DFT results

r2SCAN+rVV10 gives the reaction Ta-O + NH3 → Ta-NH2 + H-O of one molecule with one Ta-O bond in amorphous phase of Ta2O5 (transition state of the reaction at one 2.04 Å bond chosen for a low-energy saddle point, where the Ta under attack has 6 O neighbours and the leaving O has 2 Ta, its other bond lying at 110° to this one) (remark: a learned potential made the glass; other bonds change too; the attacked bond doesn't fully break) a QTAIM charge of the attacked Ta center of 2.97 e, a net Bader charge on the departing O of -1.26 e, a net Bader charge on the reacting molecule's N of -1.32 e and a partial charge (Bader) on the transferred H of 0.66 e.